Calculated properties

At the r²SCAN level, intermetallic Ti₂CrMn₂Fe (C2/m) (same cell size and shape as Zr₂CrMn₂Fe) (remark: doubtful) shows a mean distance to the nearest neighbour of 2.664 Å and a mean distance from the Ti site to its 16 nearest neighbours of 3.043 Å. At the HSE06 level, NiSnO3 (R-3) (-2.25% uniaxial strain along [11-20], other dimensions held) shows a mean distance to the nearest neighbour of 2.012 Å, a shortest distance from Ni to its first shell of neighbours of 2.029 Å and a longest distance from Ni to its first shell of neighbours of 2.138 Å. According to r²SCAN, intermetallic TaMn₄Ru (F4̄3m) (biaxially strained by +2% in the (111) plane, cell otherwise fixed) has a mean distance to the nearest neighbour of 2.466 Å, a shortest distance from Mn to its first shell of neighbours of 2.321 Å and a longest distance from Mn to its first shell of neighbours of 2.415 Å. According to r²SCAN, Cu₂CaSiS₄ (I4̄2m) (+1.6% [100] uniaxial strain, lateral dimensions fixed) has a mean distance to the nearest neighbour of 2.267 Å, a shortest distance from Si to its first shell of neighbours of 2.134 Å and a longest distance from Si to its first shell of neighbours of 2.134 Å. At the r²SCAN level, intermetallic HfAgNiAl (P6₃mc) (same cell size and shape as HfPdNiAl) shows a mean distance to the nearest neighbour of 2.558 Å and a mean distance from the Ag site to its 11 nearest neighbours of 2.729 Å. At the r²SCAN level, FeCd2 (Cmcm) (on the lattice of FeZn2) shows a mean distance to the nearest neighbour of 2.542 Å and a mean distance from the Cd site to its 12 nearest neighbours of 2.674 Å. According to r²SCAN, intermetallic Mg₃Pd₄In₂ (P3̄m1) (same cell size and shape as Mg₃Pd₄Al₂) has a mean distance to the nearest neighbour of 2.663 Å and a mean distance from the In site to its 7 nearest neighbours of 2.702 Å. At the PBEsol level, V₂Hf₂C₃N (Pmmm) (same cell size and shape as Hf₂Ta₂C₃N) shows a mean distance to the nearest neighbour of 2.201 Å and a mean distance from the V site to its 6 nearest neighbours of 2.256 Å. At the r²SCAN level, C49 HfSi₂ (biaxially strained by +1.5% in the (010) plane, cell otherwise fixed) shows a mean distance to the nearest neighbour of 2.587 Å, a shortest distance from Hf to its first shell of neighbours of 2.729 Å and a longest distance from Hf to its first shell of neighbours of 2.968 Å. According to r²SCAN, intermetallic Cu₂Al₃ (P3̄m1) (same cell size and shape as Ru₂Al₃) has a mean distance to the nearest neighbour of 2.490 Å and a mean distance from the Cu site to its 11 nearest neighbours of 2.655 Å. According to r²SCAN, Al₂In₂P₃As (R3m) (same cell size and shape as In₂Ga₂P₃As) has a mean distance to the nearest neighbour of 2.443 Å and a mean distance from the Al site to its 4 nearest neighbours of 2.424 Å. According to r²SCAN, intermetallic CoPdAg₂In (P3m1) (biaxially strained by +2.4% in the (0001) plane, cell otherwise fixed) has a mean distance to the nearest neighbour of 2.722 Å, a shortest distance from In to its first shell of neighbours of 2.832 Å and a longest distance from In to its first shell of neighbours of 3.205 Å. At the r²SCAN level, Zn₅CdS₃Te₃ (P3m1) (same cell size and shape as MgZn₅S₃Te₃) shows a mean distance to the nearest neighbour of 2.445 Å and a mean distance from the Cd site to its 4 nearest neighbours of 2.673 Å. At the r²SCAN level, CdCa₂SeO₆ (R3) (same cell size and shape as Ca₂CdTeO₆) shows a mean distance to the nearest neighbour of 1.986 Å and a mean distance from the Se site to its 6 nearest neighbours of 1.842 Å. According to HSE06, the cesium gold bromide Cs₃AuBr₂ (I4/mmm) (same cell size and shape as Cs₃AuI₂) has a mean distance to the nearest neighbour of 3.810 Å and a mean distance from the Br site to its 6 nearest neighbours of 3.855 Å. According to HSE06, the calcium aluminum bismuth oxide Ca₂AlBiO₆ (I4/m) (same cell size and shape as Sr₂AlBiO₆) has a mean distance to the nearest neighbour of 2.070 Å and a mean distance from the Ca site to its 8 nearest neighbours of 2.635 Å. According to r²SCAN+D3(BJ), HfSnSe4 (C2/m) (on the lattice of HfSnS4) has a mean distance to the nearest neighbour of 2.639 Å and a mean distance from the Se site to its 3 nearest neighbours of 2.653 Å. According to r²SCAN, intermetallic MoPt (P6̄m2) (same cell size and shape as MoRu) has a mean distance to the nearest neighbour of 2.725 Å and a mean distance from the Pt site to its 12 nearest neighbours of 2.739 Å. At the HSE06 level, the rubidium zinc antimonide RbZnSb (P6₃/mmc) (same cell size and shape as KZnSb) shows a mean distance to the nearest neighbour of 2.997 Å and a mean distance from the Rb site to its 12 nearest neighbours of 3.741 Å. According to r²SCAN, the barium aluminum tantalum oxide Ba₂AlTaO₆ (Fm3̄m) (+1.5% [001] uniaxial strain, lateral dimensions fixed) has a mean distance to the nearest neighbour of 2.155 Å, a shortest distance from Ta to its first shell of neighbours of 2.017 Å and a longest distance from Ta to its first shell of neighbours of 2.024 Å. According to r²SCAN, Al₅AsSb₄ (Imm2) (same cell size and shape as Ga₅AsSb₄) has a mean distance to the nearest neighbour of 2.577 Å and a mean distance from the Al site to its 4 nearest neighbours of 2.617 Å. According to r²SCAN, InNbO4 (C2/m) (on the lattice of GaNbO4) has a mean distance to the nearest neighbour of 1.881 Å and a mean distance from the In site to its 6 nearest neighbours of 2.072 Å. At the r²SCAN level, the zinc selenide ZnSe (P3m1) (same cell size and shape as ZnS) shows a mean distance to the nearest neighbour of 2.333 Å and a mean distance from the Se site to its 4 nearest neighbours of 2.334 Å. At the r²SCAN level, the rubidium calcium thorium oxide Rb₂CaThO₄ (P2/m) (biaxially strained by +3.6% in the (010) plane, cell otherwise fixed) shows a mean distance to the nearest neighbour of 2.529 Å, a shortest distance from Th to its first shell of neighbours of 2.307 Å and a longest distance from Th to its first shell of neighbours of 2.398 Å. According to PBEsol, the magnesium aluminum hafnium oxide MgAl₂HfO₆ (R3) (same cell size and shape as MgSc₂HfO₆) has a mean distance to the nearest neighbour of 1.971 Å and a mean distance from the Al site to its 6 nearest neighbours of 2.066 Å. At the r²SCAN level, intermetallic Sc₃Ir₂In₃ (P6̄2m) (same cell size and shape as Ti₃Ir₂In₃) shows a mean distance to the nearest neighbour of 2.756 Å and a mean distance from the Sc site to its 12 nearest neighbours of 2.913 Å. At the r²SCAN level, AuV₄C₂P (P6̄m2) (same cell size and shape as Ta₄AuC₂P) shows a mean distance to the nearest neighbour of 2.292 Å and a mean distance from the V site to its 3 nearest neighbours of 2.134 Å. At the r²SCAN level, the tin silicide Sn₉Si (R3m) (biaxially strained by +3% in the (0001) plane, cell otherwise fixed) shows a mean distance to the nearest neighbour of 2.818 Å, a shortest distance from Sn to its first shell of neighbours of 2.635 Å and a longest distance from Sn to its first shell of neighbours of 2.881 Å. At the r²SCAN level, the beryllium cadmium sulfide BeCd₃S₄ (P4̄3m) (biaxially strained by +1% in the (001) plane, cell otherwise fixed) shows a mean distance to the nearest neighbour of 2.315 Å, a shortest distance from Cd to its first shell of neighbours of 2.552 Å and a longest distance from Cd to its first shell of neighbours of 2.555 Å. At the r²SCAN level, BeAg2TiSe4 (I-42m) (on the lattice of BeAg2TiS4) shows a mean distance to the nearest neighbour of 2.257 Å and a mean distance from the Se site to its 4 nearest neighbours of 2.373 Å. According to r²SCAN, tetragonal YC2 (I4/mmm) (+2% uniaxial strain along [110], other dimensions held) has a mean distance to the nearest neighbour of 1.677 Å, a shortest distance from Y to its first shell of neighbours of 2.446 Å and a longest distance from Y to its first shell of neighbours of 2.729 Å. At the r²SCAN level, the potassium strontium rhodium hydride KSrRhH₆ (F4̄3m) (biaxially strained by +3% in the (110) plane, cell otherwise fixed) shows a mean distance to the nearest neighbour of 1.907 Å, a shortest distance from K to its first shell of neighbours of 2.757 Å and a longest distance from K to its first shell of neighbours of 2.831 Å.